Computed values

PET-MAD-S 1.6 (machine-learned potential) predicts that ordered In0.5Sc0.5N (No. 33) has a lowest zone-centre optic mode frequency (negative when imaginary) of 100.5 cm^-1. DFT (PBE) predicts that CoZrP2 (P4/nmm) (+1% uniaxial strain along [001]) has a lowest zone-centre optic mode frequency (negative when imaginary) of 95.92 cm^-1. MACE-MPA-0 (machine-learned potential) gives ScY2AlO6 (No. 187) a lowest zone-centre optic mode frequency (negative when imaginary) of 100.4 cm^-1. MACE-MPA-0 (machine-learned potential) gives CGeSi14 (P-42m) a lowest zone-centre optic mode frequency (negative when imaginary) of 109.1 cm^-1. PET-OMAD-S (machine-learned potential) gives HfWSiGe (No. 47) a lowest zone-centre optic mode frequency (negative when imaginary) of -101.0 cm^-1. DFT (PBE) predicts that ordered Hf0.5Ti0.5GeSi (No. 22) has a lowest zone-centre optic mode frequency (negative when imaginary) of 109.2 cm^-1. PET-OMAD-S (machine-learned potential) predicts that ordered Ta0.8Nb0.2C (No. 139) has a lowest zone-centre optic mode frequency (negative when imaginary) of 76.81 cm^-1. PET-OMAD-S+D3(BJ) (machine-learned potential) gives SnGeSiN4 (No. 6) a lowest zone-centre optic mode frequency (negative when imaginary) of 84.50 cm^-1. PET-OMat-S (machine-learned potential) gives RuBC (No. 186) a lowest zone-centre optic mode frequency (negative when imaginary) of -128.3 cm^-1. PBEsol+D3(BJ) predicts that LiGaO2 (P4/mmm) has a lowest zone-centre optic mode frequency (negative when imaginary) of 152.1 cm^-1. PET-MAD-S 1.6 (machine-learned potential) predicts that PbZnSSe (No. 156) has a lowest zone-centre optic mode frequency (negative when imaginary) of -28.37 cm^-1. DFT (PBEsol) gives TiNiSi2 (No. 123) a lowest zone-centre optic mode frequency (negative when imaginary) of 60.46 cm^-1. DFT (PBEsol) predicts that KLiH2S2 (P-4m2) has a lowest zone-centre optic mode frequency (negative when imaginary) of -207.4 cm^-1. MACE-MPA-0 (machine-learned potential) gives ordered Mg0.75Zn0.25O (No. 166) (-0.5% uniaxial strain parallel to [11-20]) a lowest zone-centre optic mode frequency (negative when imaginary) of 113.3 cm^-1. PET-MAD-S 1.6 (machine-learned potential) predicts that InVO2S2 (Cmmm) has a lowest zone-centre optic mode frequency (negative when imaginary) of -148.6 cm^-1. rigid-ion Morse (force field) gives BaSc2Si2O8 (No. 165) (remark: doubtful: it relaxed to a cell whose proportions differ from the given one's by over 8%) a lowest zone-centre optic mode frequency (negative when imaginary) of 42.13 cm^-1. DFT (PBE) predicts that ZnSiN2 (zinc silicon nitride) (No. 156) (under biaxial strain of +2.4% in the (0001) plane) has a lowest zone-centre optic mode frequency (negative when imaginary) of 166.9 cm^-1. DFT (PBEsol) predicts that ordered CdS0.5Se0.5 (No. 160) (-3% (0001) biaxial strain, out-of-plane dimension fixed) has a lowest zone-centre optic mode frequency (negative when imaginary) of 27.33 cm^-1. SevenNet-0 (machine-learned potential) predicts that a nanosheet of TiSSe (at the lattice parameters of SnSSe) has a lowest zone-centre optic mode frequency (negative when imaginary) of 52.78 cm^-1. SevenNet-l3i5 (machine-learned potential) gives Rh3Si2Se2 (R-3m) a lowest zone-centre optic mode frequency (negative when imaginary) of -124.4 cm^-1. MACE-MPA-0 (machine-learned potential) predicts that GeVCSn (No. 156) has a lowest zone-centre optic mode frequency (negative when imaginary) of -25.62 cm^-1. PET-OMAD-S (machine-learned potential) gives D022 TiAl3 (I4/mmm) (at 1.5 GPa) a lowest zone-centre optic mode frequency (negative when imaginary) of 205.3 cm^-1. DFT (PBEsol) gives KAlMo2O8 (potassium aluminium molybdate) (No. 164) a lowest zone-centre optic mode frequency (negative when imaginary) of 39.32 cm^-1, an orientationally averaged electronic relative permittivity εr,∞ of 3.101, an orientationally averaged refractive index in the long-wavelength limit of 1.761 and a refractive index difference ne − no of -0.046. DFT (PBEsol) predicts that ordered Ga0.5Al0.5As (No. 160) (-2.4% (0001) biaxial strain, out-of-plane dimension fixed) has a lowest zone-centre optic mode frequency (negative when imaginary) of 52.33 cm^-1. MACE-MPA-0 (machine-learned potential) predicts that Li6FePb2 (P-62m) has a lowest zone-centre optic mode frequency (negative when imaginary) of -30.57 cm^-1. PET-OMat-S (machine-learned potential) gives Ca2Ti2MnO8 (C2/m) (+2% biaxial strain in the (001) plane) a lowest zone-centre optic mode frequency (negative when imaginary) of 38.23 cm^-1. DFT (PBEsol) gives Cs2SbNbO6 (P4/mmm) a lowest zone-centre optic mode frequency (negative when imaginary) of -331.6 cm^-1. DFT (PBEsol) gives ordered TiTa0.5Nb0.5Ru2 (No. 123) a lowest zone-centre optic mode frequency (negative when imaginary) of 112.6 cm^-1. r2SCAN meta-GGA gives CaAl2Si2 (P-3m1) a lowest zone-centre optic mode frequency (negative when imaginary) of 127.6 cm^-1. PET-OMAD-S+D3(BJ) (machine-learned potential) gives 6H-cadmium diiodide (No. 164) (under biaxial strain of +1.5% in the (0001) plane) a lowest zone-centre optic mode frequency (negative when imaginary) of 18.60 cm^-1. MACE-MPA-0 (machine-learned potential) gives SnPbTi2O6 (No. 99) a lowest zone-centre optic mode frequency (negative when imaginary) of 70.50 cm^-1. DFT-LDA gives α-zirconium a lowest zone-centre optic mode frequency (negative when imaginary) of 54.40 cm^-1.